First-principles data

Formula	Space group	Functional	Real part of the dielectric function at 633 nm	Imaginary permittivity ε″ at 633 nm
Pt<sub>6</sub>RhW<sub>2</sub>	#12	DFT-r2SCAN	-6.7	33
MgInTe2	R-3m	r2SCAN+rVV10	13	16
Pd<sub>3</sub>ScSr<sub>2</sub>Sb<sub>4</sub>	#115	DFT-r2SCAN	6.6	8.8
LaRhCu	Imma	DFT-r2SCAN	3.1	21
CuLaSi	#187	DFT-r2SCAN	3.0	14
GaRh<sub>5</sub>Mg<sub>4</sub>	#123	DFT-r2SCAN	-4.2	12
Au<sub>2</sub>Cu<sub>9</sub>Ge	#123	DFT-r2SCAN	-11	11
SrPtZn2	R-3m	DFT-r2SCAN	-8.5	11